Calculated properties

crystal	symmetry	system	functional	intraband plasma frequency [eV]
PdBe2	P63/mmc	-	r2SCAN, from the optical spectrum	5.40
Sr2NbWO5N	Pmmm, #47	wavelength: 633, thickness: 10	r2SCAN, from the optical spectrum	4.51